compound, symmetry, case, method, longest distance from Sn to its first shell of neighbours [Å], mean transverse strain [%]
Sn2Cd2SeTe3, Pmm2, -2.4% uniaxial strain along [001], rev-vdW-DF2, 3.132, 0.680